GGA-PBEsol predicts that ScLiSe2 (space group P-3m1) has an orientationally averaged refractive index in the long-wavelength limit of 3.005.
GFN1-xTB (tight binding) predicts that beryllium selenide (space group P4/nmm, No. 129) (-1% strain applied along the [100] axis) has an E$_{strain}$ of 0.644 meV/atom and a uniaxial tensile stress (negative in compression) of -1.105 GPa.
HSE gives CuAg$_2$Nb (space group P4/mmm, No. 123) (at the lattice parameters of NbRu$_2$Cu) a density of states N(E) averaged over approximately E$_F$ ± 0.2 eV of 0.491 states/eV per atom, a near-E$_F$ spin polarization of -48.65 % and a largest atomic spin magnetic moment of 1.737 μB.
HSE predicts that InCsF$_2$Cl$_2$ (space group P4/mmm, No. 123) has a calculated E$_{gap}$ of 5.03 eV.
HSE gives Mo2NiGa (space group F-43m) (on the lattice of Fe2NiGa) a near-E$_F$ spin polarization of 95.53 % and a largest atomic spin magnetic moment of 0.836 μB.
r²SCAN gives L12 Pt$_3$Ti (remark: without LO-TO splitting) an ω$_{max}$(Γ) of 172 cm-1.
r²SCAN gives RhTiLiSi (space group F$\bar{4}$3m, No. 216) a formation enthalpy of -0.85 eV atom⁻¹.
MS1 predicts that Ca$_3$GeF$_2$ (space group Cmcm, No. 63) has a formation enthalpy of -2.20 eV atom⁻¹.
r²SCAN gives Sr$_2$H$_3$Br (space group P$\bar{3}$m1, No. 164) a static dielectric constant of 10.6.
GGA-PBEsol gives La2RhSe (space group P4/mmm) a density of states N(E) averaged over approximately E$_F$ ± 0.2 eV of 0.787 states/eV per atom, an average Fermi velocity of 4.006 10⁵ m/s, an arithmetic mean of the Voigt and Reuss shear moduli of 26.99 GPa, a Young's modulus (Voigt–Reuss–Hill average) of 72.19 GPa, an elastic modulus C$_{11}$ of 97.13 GPa and an elastic modulus C$_{12}$ of 74.04 GPa.
LDA gives K$_2$AsF$_5$ (space group I4mm, No. 107) (remark: doubtful) a hole conductivity effective mass (directional harmonic mean) of 5.214 m₀.
GGA-PBEsol gives Zn$_3$CdMg$_2$Se$_6$ (space group P3m1, No. 156) (at the lattice parameters of Mg$_2$CdZn$_3$S$_6$) (remark: without LO-TO splitting) an ω$_{max}$(Γ) of 393 cm-1.
PET-OMAD-S (machine-learned potential) gives Au2AgZn (space group Cmmm) a volume per atom of 16.1 Å^3/atom.
SCAN predicts that SnCuAuZr (space group Pmmm, No. 47) has a volume per atom of 18.0 Å^3/atom.
HSE gives NiSrBa$_2$O$_4$ (space group C2/c, No. 15) a highest zone-center phonon frequency of the computed cell of 607.5 cm-1, a largest atomic spin magnetic moment of 1.512 μB and a formation energy referenced to the R$\bar{3}$c phases of Ba$_3$NiO$_4$ and Sr$_3$NiO$_4$ of 16.95 meV/atom.
HSE gives chalcopyrite copper gallium telluride (-1.5% strain applied along the [110] axis) a volume per atom of 27.4 Å^3/atom.